Calculations on Ru(chd)(CO)2 adsorbed on Ru(10-15) (chd: 1,3-cyclohexadiene) with rev-vdW-DF2 (remark: some starts fell apart, so it may be short-lived) yield a shortest bond from adsorbate Ru to surface Ru of 2.56 Å, a minimum bond length from adsorbed-species carbon to surface ruthenium of 2.00 Å, a minimum bond length from adsorbed-species oxygen to surface ruthenium of 2.34 Å, a d_max(Ru-C) within the adsorbate of 2.53 Å, a r_max(C–C), adsorbate-internal bonds of 1.53 Å and a d_max(C-O) within the adsorbate of 1.23 Å.